- wurtzite GaN [P6$_3$mc], Fe$_{\mathrm{i}}$, +3 charge state with 5 unpaired e⁻: r2SCAN + T-matrix (remark: not checked against measurements; the defect's scattering is probably a little low; a charged defect's resonance can depend on the cell's size; leaves out scattering by the defect's spin or reorientation) lowest resonant phonon-scattering frequency (sharp or broad, from the scattering phase shifts) 3.0 THz
- wurtzite AlN, Co$_{\mathrm{Al}}$, net charge +2 e: r2SCAN + T-matrix (remark: not checked against measurements; the defect's scattering is probably a little low; a charged defect's resonance can depend on the cell's size) lowest resonant phonon-scattering frequency (sharp or broad, from the scattering phase shifts) 6.3 THz
- β-Ga2O3 [C2/m], As on O's site, threefold (two tetrahedral Ga neighbors) O site, charge +1: PBEsol (partly with r2SCAN force constants) + T-matrix (remark: not checked against measurements; the defect's scattering is probably a little low; a charged defect's resonance can depend on the cell's size) lowest resonant phonon-scattering frequency (sharp or broad, from the scattering phase shifts) 1.8 THz
- 4H-SiC [P6$_3$mc], V_Si, 4H, Si(h) site, q = +2: PBEsol (partly with r2SCAN force constants) + T-matrix (remark: not checked against measurements; the defect's scattering is probably a little low; a charged defect's resonance can depend on the cell's size; the change in the bonds probably reaches beyond the atoms calculated; from a small supercell, whose images affect the defect strongly; a lower structure may have been missed; this charge state may not be the stable one; sensitive to a small gap between the defect's levels) lowest resonant phonon-scattering frequency (sharp or broad, from the scattering phase shifts) 7.4 THz
- zinc blende Ge$_{0.5}$Si$_{0.5}$, Pt$_{\mathrm{i}}$, modeled as ordered, uncharged defect: HSE06 (partly with r2SCAN force constants) + T-matrix (remark: not checked against measurements; from a small supercell, whose images affect the defect strongly; the real, disordered material conducts heat much less well; rough, as an atom is too loosely held to be harmonic) lowest resonant phonon-scattering frequency (sharp or broad, from the scattering phase shifts) 1.0 THz
- zinc blende GaAs [F-43m], Pt$_{\mathrm{i}}$, uncharged: HSE06 (partly with r2SCAN force constants) + T-matrix (remark: not checked against measurements; rough, as an atom is too loosely held to be harmonic) lowest resonant phonon-scattering frequency (sharp or broad, from the scattering phase shifts) 0.79 THz
- diamond cubic Si [Fd-3m], Se$_{\mathrm{Si}}$, net charge +2 e: PBEsol (partly with r2SCAN force constants) + T-matrix (remark: not checked against measurements; from a small supercell, whose images affect the defect strongly) lowest resonant phonon-scattering frequency (sharp or broad, from the scattering phase shifts) 6.8 THz
- wurtzite ZnO, P$_{\mathrm{O}}$, net charge -1 e: r2SCAN + T-matrix (remark: not checked against measurements; the defect's scattering is probably a little low; a charged defect's resonance can depend on the cell's size; the change in the bonds probably reaches beyond the atoms calculated) lowest resonant phonon-scattering frequency (sharp or broad, from the scattering phase shifts) 2.5 THz
- rutile SnO$_2$ [P4$_2$/mnm], Y$_{\mathrm{Sn}}$, net charge -1 e: r2SCAN + T-matrix (remark: not checked against measurements; the defect's scattering is probably a little low; a charged defect's resonance can depend on the cell's size) lowest resonant phonon-scattering frequency (sharp or broad, from the scattering phase shifts) 2.6 THz
- B1 MgO, Sn$_{\mathrm{Mg}}$, net charge +2 e: PBEsol (partly with r2SCAN force constants) + T-matrix (remark: not checked against measurements; the defect's scattering is probably a little low; a charged defect's resonance can depend on the cell's size) lowest resonant phonon-scattering frequency (sharp or broad, from the scattering phase shifts) 5.0 THz